First-principles data

| crystal | space group | case | functional | remark | result |
|---|---|---|---|---|---|
| amorphous WO$_3$ with 4.1 × 10¹⁴ OH/cm² (model of W native oxide) | - | reaction O-[C3H9Si]* + HfCl4 → O-HfCl3* + [C3H9Si]Cl at a full inhibitor layer of (dimethylamino)trimethylsilane (bound by SiMe3(NMe2) + H* → SiC3H9* + C2H7N; 2.7 per nm²), 1.46 nm² surface unit cell, gas-phase pressure of 10 Pa | transition-state theory on r2SCAN+rVV10 | not checked against measurements; from a constrained structure, not a true saddle; one patch of a glass that a learned potential made; with estimated vibrations | log10 of the attempt frequency for reaction from the adsorbed state in s⁻¹ at 250 °C 11.8; decadic logarithm of the rate coefficient in s⁻¹ for reaction out of the adsorbed state at 250 °C -7.0 |
| gaseous W(NtBu)2(NMe2)2 | - | name: bis(tert-butylimido)bis(dimethylamido)tungsten (BTBMW) | binary-encounter-Bethe (BEB) theory on Hartree-Fock orbitals with an ωB97M-V threshold | not checked against measurements; Hartree-Fock's electronic state may differ from DFT's | total electron impact ionisation cross-section at 8 eV 0.170 Å²; total electron impact ionisation cross-section at 10 eV 0.740 Å²; total electron impact ionisation cross-section at 12 eV 2.07 Å²; total electron impact ionisation cross-section at 15 eV 5.48 Å²; total electron impact ionisation cross-section at 20 eV 15.0 Å²; total electron impact ionisation cross-section at 30 eV 29.4 Å² |
| germanium (Ge) | Fd$\bar{3}$m | substitutional Si solute on the Ge site at a coherent (111) twin boundary, charge state 0 | r2SCAN (VASP) | - | ΔV$_{rel}$ at a site remote from the fault plane -3.2 Å³ |
| wurtzite-structure AlN with 33.3% of its cation sites occupied by Sc | - | (0001) thin film, 0% epitaxial strain, one Al$_{32}$Sc$_{16}$N$_{48}$ SQS supercell, lowest unconstrained path found for ferroelectric switching of 48 f.u. | r²SCAN | not checked against measurements | polarization reversal barrier 59.3 meV per formula unit |
| amorphous Si3N4 with 4.3 F and 4.3 NH per nm² | - | reaction Mo(CO)6 → Mo(CO)5* + CO, 1.16 nm² cell | HSE06-D3(BJ)//r2SCAN+rVV10 | r2SCAN+rVV10 missed its lab check on barriers; its edge-sharing tetrahedra may be unusually reactive; one patch of a glass that a learned potential made; the slab has a lower form | reaction barrier from the adsorbed state 1.31 eV; saddle-point energy relative to the isolated reactants 0.61 eV |
| BMe3 adsorbed on hydroxylated anatase TiO2(001), with 4.7 terminal OH per nm² | - | non-dissociative adsorption, θ = 0.78 nm⁻² | r2SCAN+rVV10 | the real surface's reconstruction is left out | d$_{min}$(B_ads-O_surf) 1.71 Å; maximum change in B–C bond length upon adsorption 0.047 Å |
| a-InZnO (In:Zn = 1:1) | - | Zn atom (bonded to 4 O at 1.94 to 2.05 Å), pristine structure from quench run 2 | HSE06 on r2SCAN geometries | such values missed their lab check; a learned potential made the glass; the sign means little, as η is near 1 | ⁶⁷Zn quadrupole coupling constant (C_Q) -16.5 MHz |
| Mo(110) with 0.9 Br per nm² on its terrace | - | etch step *MoBr3 + *Br → MoBr4(g) (the Mo is an adatom, and takes Br from the terrace), 1.12 nm² cell | r2SCAN+rVV10 | the initial surface has a lower form; the open-shell product is less sure | zero-point vibrational energy correction to the reaction energy, final state the separated products -0.01 eV |
| amorphous sp² network of BN | - | one HF molecule, at one cell's limiting aperture, a ring window of 9 B and 9 N atoms, centered 2.15 Å from the closest atom of the undeformed glass, nearest contact H–N 1.45 Å | PBE0-D3(BJ) on r2SCAN+rVV10 geometries | not checked against measurements; the glass is a bond-switching model; for the intact gas, which may also react with the glass | E$_a$ for permeation (highest transition state on the easiest route through the glass vs. the free gas) 0.17 eV; diffusion barrier (highest point on the lowest-barrier path through the glass, relative to the lowest-energy site) 0.62 eV |
| self-trapped holes (a peroxide at charge +2) in amorphous Ga-Zn oxide (Ga:Zn = 5:1) | - | on atoms within a few Å of an O site at the top of the valence band, originally bonded to Ga at 1.88 Å, Ga at 1.91 Å, Zn at 1.92 Å | DD-PBE0 | a learned potential made the glass; not checked against measurements, and a related check on crystals missed; a single hole may be bound too weakly; one site in one model | (+2/+1) CTL below the CBM 2.70 eV; (+1/0) CTL below the CBM 3.63 eV; (+2/+1) CTL above the VBM 1.92 eV; (+1/0) CTL above the VBM 1.00 eV |
| amorphous ZrO$_2$ network | - | one Ar atom, energetically preferred site in one glass model, centered 2.11 Å from the nearest atom of the unperturbed network, closest approach Ar–O at 2.64 Å, guest at rest | r2SCAN+rVV10 | a learned potential made the glass; bonds of the glass change | argon partial charge from Bader analysis -0.04 e; max. glass-atom displacement 0.63 Å; strain energy of the glass network 0.53 eV |
| ThCr2Si2-type ScCo$_2$Si$_2$ | - | cell and coordinates from the r²SCAN meta-GGA | LAK | - | Sharvin conductance per unit area through the (001) plane 0.625 ×10¹⁵ S/m²; Sharvin conductance per unit area through the (100) plane 0.452 ×10¹⁵ S/m²; Sharvin conductance per unit area through the (110) plane 0.434 ×10¹⁵ S/m²; Sharvin conductance per unit area through the (101) plane 0.478 ×10¹⁵ S/m²; Sharvin conductance per unit area through the (111) plane 0.458 ×10¹⁵ S/m² |
| indium-doped germanium (Fd-3m) with a substitutional dopant concentration of 3.4×10²⁰ cm⁻³ (0.781 at.%) | - | periodic dopants in the neutral charge state, undoped r2SCAN lattice vectors, spin-orbit effects omitted, bottom of the conduction band taken at L | TASK on r2SCAN geometries | the same calculation in HSE06 missed its lab check | absorption-edge blueshift for the pristine host with as many holes and a uniform compensating background 0.454 eV; optical effective mass for the same hole doping modelled by a uniform neutralising background instead of dopants 0.250 m₀; ħω_p (unscreened, undoped host with jellium background, equal hole density) 1.37 eV |
| copper (Cu) | Fm$\bar{3}$m | unsupported (111) film with a thickness of 1.24 nm, made, 6 atomic layers thick, top surface covered by an ordered nitrogen overlayer at 9 atoms nm⁻² | PBEsol on rescaled r2SCAN geometries | - | Fermi-level DOS normalized per conductor atom 0.370 states/(eV atom) |
| gaseous RuH2(CO)4 | - | name: tetracarbonyldihydridoruthenium | ωB97M-V//ωB97X-D3(BJ) | not checked against measurements | vertical IE 9.68 eV; ionization energy (adiabatic, cation rearranged) 8.00 eV; adiabatic electron affinity (AEA) 0.19 eV; E(neutral) − E(anion) at the anion's equilibrium geometry 1.32 eV |
| reaction SbCl$_2$I(g) → SbCl$_2$(g) + I(g) | - | - | PBE0-D3(BJ)//ωB97X-D3(BJ) | not checked against measurements | bond dissociation energy D_0 2.20 eV |
| dihafnium silicide (Hf$_2$Si) | I4/mcm | Si self-interstitial | r²SCAN | this method missed its lab check on diffusion in compounds | E$_m$ along c 0.45 eV; activation enthalpy for diffusion parallel to c, ΔH$_f$ + ΔH$_m$, at stoichiometry and 300 °C 5.16 eV |
| surface decomposition of CH$_2$NH* to CHNH* + H* on the Si termination of NbSi$_2$(10$\bar{1}$2) | - | - | RPBE//rev-vdW-DF2 | not checked against measurements | reaction energy relative to isolated adsorbed species, without coadsorbate interactions 0.03 eV |
| a-HfO$_2$ with a surface OH coverage of 6.7 per nm² | - | reaction [C4H9O3P]H* + MoO2Cl2 → [C4H9O3P]MoOCl2(OH)* at a full inhibitor layer of butylphosphonic acid (bound by BuPO3H2 + OH* → PC4H10O3* + H2O; 3.3 per nm²), less one molecule per cell,, 1.19 nm² surface unit cell | HSE06-D3(BJ)//r2SCAN+rVV10 | not checked against measurements; one patch of a glass that a learned potential made | saddle-point energy relative to the isolated reactants 0.29 eV; reaction barrier from the adsorbed state 1.55 eV; ΔE, separated reactants → adsorbed products -0.97 eV |
| NiAl | Pm-3m | step along [1-10] on the (110) surface, unreconstructed, one layer high, from the vicinal (3 3 -1) surface with terraces 8.6 Å wide, lowest-energy edge termination in PBEsol at midway chemical potentials, whose least coordinated atom is Al with 7 neighbours, with 0.5 more Al atoms per period than the crystal and its terraces would have, for the Ni atom with 10 neighbours within 2.98 Å | GGA-PBEsol | - | outward displacement from the bulk position normal to the vicinal surface -0.11 Å; mean bond strain with respect to the bulk crystal -1.7 %; centre of gravity of the occupied d states referenced to the Fermi energy -1.97 eV |
| [Mn(NH$_3$)$_4$(H$_2$O)$_2$]²⁺ dissolved in water | - | octahedral, S = 5/2 | B3LYP-D4/C-PCM with no outer waters | - | bond distance d(O–H) for the H with the most positive atomic charge 0.970 Å; ZPE correction 516.5 kJ/mol; coordination number of manganese 6 |
| an isolated pair of neutral Co and W atoms | - | lowest electronic state found, relative to the separate atoms | scalar-relativistic MP2 | not checked against measurements; lacks spin-orbit coupling, which matters here; far from CCSD(T), as second order isn't enough | interaction energy at a separation of 1.3 Å 19.36 eV; interaction energy at a separation of 1.4 Å 8.141 eV; interaction energy at a separation of 1.5 Å 2.045 eV; interaction energy at a separation of 1.6 Å -1.679 eV; interaction energy at a separation of 1.8 Å -3.732 eV |
| IrAl | Pm$\bar{3}$m | [001](110) slip, biaxially stretched by 2% in the plane | LDA on r2SCAN geometries | not checked against measurements | unstable SFE with out-of-plane relaxation only 1929 mJ/m² |
| gaseous MoHF4⁻ | - | triplet, anion of: tetrafluorohydridomolybdenum | PBE0-D3(BJ)//ωB97X-D3(BJ) | the singlet is spin-contaminated, so the true gap is probably about twice this | E(singlet) − E(triplet) 0.41 eV |